formula	space group	case	theory	remark	result
CsLiCdO2	P-1	-	BLYP+D3(BJ)	doubtful: it includes the strain energy of another functional's geometry	ΔH_f -1.66 eV per atom
YLuTa2O8	C2	neutral vacant O site (VO) (site 4 of 4), 24 atoms per supercell	HSE06@PBE	-	calculated widest band gap in the vicinity of the Fermi level 3.523 eV; calculated gap between the highest occupied and lowest unoccupied levels 2.357 eV
ordered Cd0.8Hg0.2Se0.2Te0.8	Cm	(0 1 0) surface, 4.5 Å thin film	HSE06	-	calculated energy band gap 2.53 eV
MgCd2Se3	C2/m	(1 0 0) surface, 11.8 Å thin film	PBEsol	-	electron affinity (EA) 4.41 eV